* TaPt3S8, sheet: PBEsol work function 5.2 eV
* Si2Ge2H, sheet, with Cl for the outermost H: PBEsol ionization energy 5.6 eV
* RhSi in P21/c, (001) surface, 10.2 Å film: PET-MAD-S 1.6 (machine-learned potential) surface energy 1.6 J/m²
* beta-tin nitride, (10-10) face, 7.6 Å thick film: HSE06 computed smallest direct gap 0.875 eV; vs measured: bulk Sn3N4 (γ, spinel, Fd-3m): band gap 1.6 eV (direct, approximate)
* strontium lanthanum gallate in I4mm, tetragonal, neutral strontium-on-lanthanum antisite (Sr_{La}), cell size N_atoms = 35: LDA (remark: doubtful) net spin moment of the cell 0.004 μB, largest spin moment on one atom 0.000 μB
* ZrSiC2 in P3m1: SevenNet-l3i5 (machine-learned potential) formation energy -0.1 eV per atom
* MnCoCuAl in P4mm, tetragonal: PBE (remark: not the ground state) elastic constant C11 188.3 GPa, elastic constant C12 116.6 GPa, elastic constant C13 122.0 GPa, elastic constant C33 175.4 GPa, elastic constant C44 104.8 GPa, Poisson's ratio (Hill average) 0.300
* silicon, neutral copper interstitial (Cu_{i}), cell size N_atoms = 54: PBEsol largest shift of a host atom 0.067 Å